compound	space group	system	functional	remark	result
D022 vanadium trialuminide	-	-	PBEsol + Boltzmann transport with electron-phonon scattering	the same calculation in r2SCAN missed its lab check on Hall coefficients for a constant mean free path	ordinary RH (B ∥ a, B → 0, 295 K) -55.4 ×10⁻¹⁰ m³/C; low-field ordinary Hall coefficient RH at 295 K for B ∥ c 72.1 ×10⁻¹⁰ m³/C; direction-averaged ordinary low-field Hall coefficient RH at 295 K (negative for electrons) -12.9 ×10⁻¹⁰ m³/C; Hall mobility μH limited by electron-phonon scattering (T = 295 K, from orientationally averaged quantities) 41 cm² V⁻¹ s⁻¹
a-Si3N4 with 4.3 NH2/nm² and 4.3 NH/nm²	-	etch step (*N)3Si(NH2) + HF(g) + NH3(g) → (*N)3SiF + NH3(g) + NH3(g) (HF replacing NH2, with NH3 as the proton's relay), four-coordinate Si site, Si-N = 1.73/1.73/1.79/1.79 Å in the initial state, 1.73 Å bond dissociates, 1.16 nm² periodic cell	HSE06-D3(BJ)//r²SCAN+rVV10	its edge-sharing tetrahedra may be unusually reactive; one patch of a glass that a learned potential made; one site of one small amorphous model; the surface is metastable, as it has a lower form	calculated post-step slab gap (thin slab, incl. surface states, free of gaseous products) 4.56 eV; highest occupied energy level of the slab relative to vacuum after the reaction step and removal of any gaseous product -5.56 eV; E_LUMO − E_vac of the slab (after the step, any gaseous product desorbed) -1.00 eV
gas-phase reaction AuCl(thf) → AuCl + THF	-	thf: tetrahydrofuran	CCSD(T)//PBE0-D3(BJ)	-	enthalpy of bond dissociation at 298 K 142.0 kJ mol⁻¹
La-doped wurtzite AlN with La on 16.7% of cation sites	-	(0001) film, equibiaxial strain 0%, one SQS realization, cell contents Al40La8N48	DFT (r2SCAN)	not checked against measurements	longitudinal sound velocity v33^D 8.74 km s⁻¹
4-cation-layer brookite TiO2(111) slab in vacuum	-	orientation given in the axes of a 9.2 × 5.4 × 5.1 Å cell, both faces clean	r²SCAN on r²SCAN+rVV10 geometries	not checked against measurements; these methods wrongly put other TiO2 phases below rutile	total energy minus that of the bulk rutile (P42/mnm) phase 259.0 meV per cation; bulk energy of the corresponding polymorph with respect to rutile (P42/mnm) -28.7 meV per cation
pseudomorphic Ir/Cu(110)	-	-	DFT-PBEsol	the same calculation in r2SCAN+rVV10 missed its lab check on wetting	energy per atom to add ML 1, referenced to strain-free bulk metal (negative if wetting) 1.12 eV; formation energy per atom of monolayer 2 relative to the unstrained bulk metal 0.07 eV; formation energy per atom of monolayer 3 relative to the unstrained bulk metal 0.52 eV; areal energy cost of depositing the first monolayer from the bulk metal (negative if favorable) 2.00 J/m²; Eb per atom at 1 ML vs. free atoms (positive = bound) 7.25 eV; ΔE_bury per atom (first ML beneath one substrate layer) -0.65 eV
Y-doped wurtzite Ga0.75Sc0.25N with Y on 4.17% of cation sites	-	0 GPa, Ga34Sc12Y2N48 quasirandom supercell, single configuration	DFT (LDA)	not checked against measurements	thickness-extensional coupling factor squared, k_t² 10.1 %
Mo(110) with 0.9 Cl/nm² on the terrace	-	etch step *MoO2 + *Cl → MoO2Cl(g) (the Mo is an adatom, and takes Cl from the terrace), lateral cell area of 1.12 nm²	RPBE//r²SCAN+rVV10	not checked against measurements	energy change of the surface reaction up to the adsorbed products, without desorption 0.73 eV; energy of reaction forming the adsorbed product, lowest-energy structure found 0.41 eV
elementary step CH3C(CH3)NH* → CH3C(CH3)N* + H* at the Co/Si-terminated (100) surface of CoSi	-	-	rev-vdW-DF2	this method missed its lab check	activation energy (Ea) relative to the adsorbed reactant state 1.10 eV; transition-state energy referenced to the vapour-phase reactant -0.64 eV
a-InGaZnO4 (cooling rate 270 K/ps)	-	O atom (bonded to 1 In, 1 Ga and 2 Zn; 3.61 Å from the defect) at an O vacancy holding two H (charge +2; as one H on metal and a hydroxyl; the missing O was bonded to 1 In, 1 Ga and 2 Zn; nearest metals Ga at 1.8 Å, In at 2.1 Å, Zn at 2.4 Å, Zn at 2.5 Å and In at 3.5 Å)	LAK on r²SCAN geometries	such values missed their lab check; a learned potential made the glass	nuclear quadrupole coupling constant C_Q of ¹⁷O 2.38 MHz
an isolated pair of neutral Cd and I atoms	-	lowest electronic state found, head-on collision, by centre-of-mass energy	scalar-relativistic r²SCAN	not checked against measurements	minimum interatomic separation R_min in a collision at 1 eV 2.117 Å; minimum interatomic separation R_min in a collision at 3 eV 1.998 Å; minimum interatomic separation R_min in a collision at 10 eV 1.781 Å; minimum interatomic separation R_min in a collision at 30 eV 1.530 Å; minimum interatomic separation R_min in a collision at 100 eV 1.242 Å; minimum interatomic separation R_min in a collision at 300 eV 0.995 Å
gas-phase abstraction Ru(cymene)(tmm) + OH → Ru(cyclo[C(CH(CH3)2)CHCHC(CH2)CHCH])(tmm) + H2O	-	cymene: p-cymene, tmm: trimethylenemethane	PBE0-D3(BJ)//ωB97X-D3(BJ)	the same calculation in ωB97M-V missed its lab check on transition metals' reaction enthalpies	reaction enthalpy ΔHr (298 K) -111.7 kJ mol⁻¹
CsCl-type RhAl(110) roughened by a half-monolayer strip of its own atoms between two straight steps	-	steps about 12.6 Å apart, 75 Å² surface cell	PBEsol + Boltzmann transport	the same calculation in r2SCAN missed its lab check on pure metals	drift-momentum loss fraction 1 − p on electron scattering (specular = 0) 0.349; thickness-normalized surface resistivity contribution, Δρ·t per surface, thick film, current-direction average 9.68 μΩ cm nm; thick-film resistivity increase times thickness per surface for current along [001], parallel to the steps 11.32 μΩ cm nm; size-effect resistivity increase × thickness for one surface (thick film, J ∥ [1-10], J ⊥ steps) 7.99 μΩ cm nm
zinc-blende GeSi	-	substitutional vanadium impurity at the Ge site, ordered cell, 1 × 10²⁰ defects per cm³, each with charge -1 and 2 unpaired electrons, no phonon scattering by free carriers	HSE06 (partly with r²SCAN force constants) + T-matrix and Boltzmann transport	the same calculation in r2SCAN missed its lab check on dopants that give free carriers; leaves out scattering by the defect's spin or reorientation; from a small supercell, whose images affect the defect strongly; the real, disordered material conducts heat much less well	reduction in lattice thermal conductivity at 300 K 59 %; additional thermal resistivity at 300 K 11 m K/kW
the reaction CH3I* → CH3* + I* on IrSi(011)	-	-	non-spin-polarized r²SCAN+rVV10//rev-vdW-DF2 in VASP	the same calculation in rev-vdW-DF2 missed its lab check; these minima needn't be the lowest	forward barrier height from the neighbouring reactant-side minimum to the transition state 0.512 eV; reverse barrier from the local minimum just after the transition state 1.383 eV
interstitial H near the interface of amorphous Al2O3 on amorphous InGa3Zn2O8	-	0.6 Å into the amorphous Al2O3 from interface 1, bonded to 1 O at charge +1, bonded to 2 O at charge -1, Fermi level at the VBM of amorphous InGa3Zn2O8, against H2 molecules	HISS	one site in one model; not checked against measurements	formation energy, charge state +1 -3.86 eV
oxygen vacancy (V_O) close to the interface between amorphous SiO2 and amorphous InGaZnO4 (model 2)	-	distance to interface 1 = 6.6 Å, in a-InGaZnO4, nearest neighbors 3 × Ga, 1 × In	hybrid DFT (HSE06)	one site in one model; this method missed its lab check	isotropic hyperfine coupling constant A_iso of the 69Ga nucleus with the most spin density, charge state +1 1274.6 MHz
cleavage of fluorine from surface-bound MoF5, with MoF4 and F both staying adsorbed, on tetragonal MoSi2(112) terminated by silicon	-	-	RPBE//rev-vdW-DF2	this method puts whole depositions too far uphill	reaction energy at infinite separation of the adsorbed species -1.08 eV
substrate-free alpha-Al2O3 film (R-3c corundum) with (01-12) orientation and 8 layers of cations	-	reference cell for hkl: 4.8 × 4.8 × 13.0 Å, O → NH substitutions per face: 1 per 24 Å²	one-shot HSE06 on r²SCAN+rVV10 orbitals and geometries	not checked against measurements; sensitive to the arrangement of H	change in ionization potential relative to the bare film (from the bulk VBM, averaged over both surfaces) -0.34 eV
the gas-phase dissociation Si(SiH3)Cl⁺ → Si(SiH3) + Cl⁺	-	-	ωB97M-V//ωB97X-D3(BJ)	not checked against measurements	dissociation energy D_0 9.26 eV
Cu–Hf pair (neutral atoms, isolated)	-	collision: head-on, energy: CM frame, electronic state: lowest found	scalar-relativistic CCSD(T)	not checked against measurements; lacks spin-orbit coupling, which matters here; less sure, as one determinant describes the pair poorly	minimum interatomic separation R_min in a collision at 1 eV 1.890 Å; minimum interatomic separation R_min in a collision at 100 eV 1.069 Å
quartz (silicon(IV) oxide)	P3221	substitutional N impurity at the O site, charge state +1, total spin 1, approximate point group C1	DD-PBE0 on HSE06 geometries	such values missed their lab check; HSE06, which gave the structure, may spread the hole too far; not corrected for spin contamination	ZFS parameter D (spin-spin only) 53616 MHz; unsigned ZFS E value (electron spin dipolar term only) 288 MHz
Sr–Nb pair (neutral atoms, isolated)	-	lowest state found, positive when the dipole vector (− to +) points toward Nb	scalar-relativistic r²SCAN	-	permanent dipole moment (PDM) at R = 1.3 Å -0.06 D; permanent dipole moment (PDM) at R = 1.4 Å -0.35 D; permanent dipole moment (PDM) at R = 1.5 Å -0.62 D; permanent dipole moment (PDM) at R = 1.6 Å -1.08 D; permanent dipole moment (PDM) at R = 1.8 Å -2.01 D; permanent dipole moment (PDM) at R = 2 Å -3.59 D
the second intermediate in the aqueous cleavage of the B-N bond of B(OH)2-NHSiH3 (a cluster model of SiBN) by acid hydrolysis with H3O⁺	-	3 further explicit waters, etchant at 1 mol/L, associative path; at this point: adduct	ωB97M-V/SMD//B3LYP-D4	-	Wiberg bond index of the B–N bond to the leaving group 0.60; central B atomic charge (IAO) 0.87 e; charge of the departing N atom in the intrinsic atomic orbital basis -0.84 e
Ru(0001) surface with a (2×2) quarter-monolayer oxygen overlayer at hcp sites and 4.0 subsequently adsorbed chlorine atoms per nm²	-	reaction HCl(g) → Cl(surface) + 1/2 H2(g), lateral cell area of 1.01 nm²	r²SCAN+rVV10	this method missed its lab check; a rebuilt layer, which a real surface needn't reach	mean reaction energy between zero coverage and this coverage -1.41 eV
rock-salt MgO supercell with 1 of its 16 Mg atoms replaced by Be	-	(111) film clamped to the lattice of TiN, space group Cm, pseudocubic axes a ≤ b ≤ c	r²SCAN+rVV10	not checked against measurements	a-axis lattice constant 4.202 Å; b lattice parameter 4.204 Å; unit-cell edge length c 4.204 Å; unit-cell volume per formula unit (V/Z) 18.56 Å³; largest departure of a unit-cell angle from 90° 0.8 deg
antipolar orthorhombic (Pbca) HfO2 with Ce on 12.5% of the cation sites, with the dopants filling adjacent cation planes in turn, normal to the polar phase's a axis	-	stress-free, Hf28Ce4O64 cell	HSE06 on r²SCAN+rVV10 geometries	not checked against measurements	ΔE vs. Pca2_1 -7.8 meV per formula unit
SrTiO3/CaTiO3 superlattice (perovskite structure, (111) orientation)	-	period of 3 + 1 cation planes, relaxed to zero stress, space group P1, axes apc ≤ bpc ≤ cpc	PBEsol on r²SCAN+rVV10 geometries	this method missed its lab check	ion-clamped dielectric constant in the a direction 6.13; optical dielectric constant along the b axis 6.12; ε∞ along c 6.16
amorphous In-Ga-Zn-O (In:Ga:Zn = 3:1:1)	-	Ga atom (bonded to 5 O at 1.85 to 2.06 Å), defect-free quenched configuration #3	r²SCAN with semicore states	such values missed their lab check; a learned potential made the glass	⁷¹Ga quadrupolar coupling constant C_Q 17.3 MHz
cubic copper	Fm-3m	O atom adsorption on the (111) surface, unreconstructed vicinal (332) surface, close-packed B-type steps (triangular microfacet), terrace width 11.7 Å, one O atom per 7.6 Å of step length	r²SCAN+rVV10 on rescaled PBEsol geometries	not checked against measurements	E_terrace − E_step (total energies at the most stable site of each kind, positive if the step is preferred) 0.29 eV; change in step energy per unit length on moving O from the terrace to the step -38 meV/Å; base-10 logarithm of the occupation of the most favourable step site relative to the most favourable terrace site (dilute Boltzmann approximation, 25 °C) 4.8; base-10 logarithm of the occupation of the most favourable step site relative to the most favourable terrace site (dilute Boltzmann approximation, 200 °C) 3.0; base-10 logarithm of the occupation of the most favourable step site relative to the most favourable terrace site (dilute Boltzmann approximation, 400 °C) 2.1
gas-phase reaction Li(acac) + H2O → Li(OH) + Hacac	-	acac: acetylacetonato	r²SCAN-D4//PBE0-D3(BJ)	not checked against measurements	ΔrH(298 K) 144.2 kJ mol⁻¹
gaseous GeF(OH)3⁻	-	doublet, anion of: fluorotrihydroxygermane	ωB97X-D3(BJ)	-	largest oxygen–germanium–oxygen bond angle 111 deg